{"compound": "Ga3PAs2", "space_group": "Cc, no. 9", "system": "(010) plane strained biaxially by +2.25%, remaining dimensions unchanged", "method": "LDA", "electron effective mass [m_e]": 0.03}
{"compound": "Ga2AlNP2", "space_group": "Imm2, no. 44", "method": "r²SCAN+rVV10", "electron effective mass [m_e]": 0.14}